Simulation summary

cubic IrMo₃ [Pm-3n]; DFT-LDA; density of states within about 0.4 eV of the Fermi level: 1.063 states/eV per atom
tetragonal Zn₂AgHf₂ [P4/mbm]; GGA-PBEsol; density of states within about 0.4 eV of the Fermi level: 0.619 states/eV per atom
In4Al2P3Sb3 [R3]; HSE06 hybrid DFT; density of states within about 0.4 eV of the Fermi level: 0.042 states/eV per atom
tetragonal Nb₂Ti [I4/mmm], hafnium on the titanium site (Hf(Ti)), 1 in every 9 substituted; r2SCAN meta-GGA; density of states within about 0.4 eV of the Fermi level: 1.500 states/eV per atom
triclinic Al₃Ba₂ [P-1], tin on the aluminum site (Sn(Al)) (site 1 of 2), 1 in every 18 substituted; HISS; density of states within about 0.4 eV of the Fermi level: 0.454 states/eV per atom
tetragonal ZnCoTi₂ [P4/mmm]; GGA-PBEsol; density of states within about 0.4 eV of the Fermi level: 1.049 states/eV per atom
Ta3WS6Te2 [P1], neutral S vacancy (site 5 of 6), 24-atom cell; rVV10; density of states within about 0.4 eV of the Fermi level: 0.542 states/eV per atom
tetragonal Ni₆Fe₅Mn [P4/mmm], platinum on the nickel site (Pt(Ni)) (site 2 of 3), 8.33% Pt doping; r2SCAN meta-GGA; density of states within about 0.4 eV of the Fermi level: 0.597 states/eV per atom; spin polarisation near the Fermi level: -45.32 %; net spin moment of the cell: 42.67 μB; largest spin moment on one atom: 3.521 μB
monoclinic Cu₄Ni₃Hf₂ [C2/m], zirconium on the hafnium site (Zr(Hf)), 1 in every 8 substituted; r2SCAN+rVV10; density of states within about 0.4 eV of the Fermi level: 0.505 states/eV per atom
TaMo2 [I4/mmm], neutral Ta-on-Mo antisite, 27-atom cell; MVS; density of states within about 0.4 eV of the Fermi level: 0.498 states/eV per atom
trigonal Ta₃Ba₂NaO₉ [P-3m1], neutral barium vacancy defect (Vac(Ba)), simulation box of 30 atoms; HSEsol; density of states within about 0.4 eV of the Fermi level: 0.154 states/eV per atom
orthorhombic ZnPd₁₄As [Amm2], copper on the palladium site (Cu(Pd)) (site 1 of 7), 1 in every 28 substituted; GGA-PBEsol; density of states within about 0.4 eV of the Fermi level: 1.127 states/eV per atom
tetragonal Pd₅MgTe [P4/mmm], selenium on the tellurium site (Se(Te)), 1 in every 4 substituted; r2SCAN meta-GGA; density of states within about 0.4 eV of the Fermi level: 0.298 states/eV per atom
Hf3ZrSb2As2 [P3m1], neutral Sb vacancy (next to 6 Hf), 32-atom cell; GGA-PBEsol; density of states within about 0.4 eV of the Fermi level: 0.386 states/eV per atom
tetragonal BiAg₂BaAs [P4/nmm], strontium on the barium site (Sr(Ba)), 1 in every 8 substituted; HSE06 hybrid DFT; density of states within about 0.4 eV of the Fermi level: 0.207 states/eV per atom
orthorhombic CrVB₂ [Amm2], titanium on the vanadium site (Ti(V)), 1 in every 7 substituted; HSE12s; density of states within about 0.4 eV of the Fermi level: 0.312 states/eV per atom
TaB [Cmcm], Nb substituting for Ta, 7.14% Nb; OFR2; density of states within about 0.4 eV of the Fermi level: 0.211 states/eV per atom
tetragonal GaNi₄Sc₂Ge₃ [P-4m2], tin on the gallium site (Sn(Ga)), 1 in every 4 substituted; rev-vdW-DF2; density of states within about 0.4 eV of the Fermi level: 0.616 states/eV per atom
trigonal palladium silicide [P31m], scandium on the palladium site (Sc(Pd)) (4-fold site), 1 in every 18 substituted; AM05; density of states within about 0.4 eV of the Fermi level: 0.256 states/eV per atom
monoclinic TaSi₂C₃ [Cm], neutral interstitial silicon (Siᵢ), simulation box of 36 atoms; r2SCAN+SOC; density of states within about 0.4 eV of the Fermi level: 0.167 states/eV per atom
tetragonal BiPd₆La [P4/mmm], tin on the bismuth site (Sn(Bi)), 1 in every 4 substituted; optB88-vdW; density of states within about 0.4 eV of the Fermi level: 0.362 states/eV per atom
monoclinic W₂NbSe₆ [Cm]; HSE06+D3(BJ); density of states within about 0.4 eV of the Fermi level: 0.281 states/eV per atom
cubic Zn₇V [Fm-3m], neutral zinc-on-vanadium antisite defect (Zn(V)), simulation box of 32 atoms; r2SCAN+D3(BJ)-ATM; density of states within about 0.4 eV of the Fermi level: 0.375 states/eV per atom; spin polarisation near the Fermi level: 5.34 %; largest spin moment on one atom: 1.569 μB
A15 Ti3Ir [Pm-3n]; GGA-PBEsol; density of states within about 0.4 eV of the Fermi level: 1.306 states/eV per atom
tetragonal ordered Hf₀.₂Ti₀.₈N [I4/mmm], tantalum on the hafnium site (Ta(Hf)), 1 in every 5 substituted; r2SCAN+SOC; density of states within about 0.4 eV of the Fermi level: 0.411 states/eV per atom
Al8C3N4 [R-3m], B substituting for C (6-fold site), 1 in 9; optPBE-vdW; density of states within about 0.4 eV of the Fermi level: 0.075 states/eV per atom
Co3Cu5 [R-3m], Pd substituting for Cu (next to 6 Co and 6 Cu), 5% Pd; GGA-PBEsol; density of states within about 0.4 eV of the Fermi level: 0.849 states/eV per atom; spin polarisation near the Fermi level: -57.06 %; net spin moment of the cell: 19.55 μB; largest spin moment on one atom: 1.688 μB
rhombohedral Ga₃B₅N₇As [R3m], beryllium on the boron site (Be(B)) (site 3 of 5), 5% Be doping; r2SCAN+D3(BJ); density of states within about 0.4 eV of the Fermi level: 0.085 states/eV per atom
orthorhombic VMo₃Te₈ [Pmm2], bismuth on the tellurium site (Bi(Te)) (site 2 of 4), 1 in every 16 substituted; rVV10; density of states within about 0.4 eV of the Fermi level: 0.583 states/eV per atom; spin polarisation near the Fermi level: -6.93 %; net spin moment of the cell: 1.068 μB; largest spin moment on one atom: 0.572 μB
La3In5 [Cmcm]; AM05; density of states within about 0.4 eV of the Fermi level: 0.787 states/eV per atom
cubic InPt₄Ba [F-43m]; HSE06 hybrid DFT (remark: doubtful); density of states within about 0.4 eV of the Fermi level: 0.270 states/eV per atom
Co3AlSi5 [P-1], neutral Si-on-Co antisite (next to 1 Al and 7 Si), 36-atom cell; vdW-DF3-opt1; density of states within about 0.4 eV of the Fermi level: 0.353 states/eV per atom